Calculated properties

Q: What does rigid-ion Morse (force field) give for TiSi3O8 (P3m1) (P3m1 atomic arrangement with 50% mixed pairs)?
A: The volume is 18 A^3/atom.

Q: What does PBEsol give for HfZr2CN2 (C2/m) (-0.5% biaxial strain in the (001) plane)?
A: The volume is 12 A^3/atom.